Simulation summary

InAl3P4 in P-43m, Ru on Al's site, an ordered alloy by HSE06 (remark: less sure for a partly filled d or f shell; the host's gap may be too narrow) => E(0/+) - E_VBM 0.92 eV, E_CBM - E(0/+) 1.48 eV, E(-/0) - E_VBM 1.71 eV, E_CBM - E(-/0) 0.70 eV
GaAl3P4 in P-43m, Cu on Al's site, an ordered alloy by HSE06 (remark: less sure for a partly filled d or f shell; a charge may not be stable; this method missed its lab check) => E(0/+) - E_VBM 0.05 eV, E_CBM - E(0/+) 2.25 eV
rhombohedral LaAlO₃ in R3̄c, No. 167, nearest-neighbor Mg_Al–Va_O pair, global-minimum configuration found for each charge state by HSE06 (remark: not checked against measurements) => E(-/0) - E_VBM 4.13 eV
rutile TiO2 in P42/mnm, Au on Ti's site, net spin 1 μB at charge 0 and 0 μB at charge -1, in a metastable form at charge 0 and -1 by HSE06 (remark: one charge is never the lowest (negative U); depends on the cell's size; a lower state was found) => E(-/0) - E_VBM 1.66 eV, E_CBM - E(-/0) 1.76 eV